Calculated properties

PBEsol gives Nb3V2Cr [Cmmm] (+3.6% biaxial strain in the (001) plane) a mean density of states in a window of roughly ±0.2 eV centred on E_F of 1.419 states/eV per atom, an E_strain of 28.27 meV/atom and an avg. in-plane stress (+ = tension) of 8.554 GPa.
r2SCAN predicts that YHOSe [P21/m, monoclinic] has an average volume per atom of 16.8 Å^3/atom.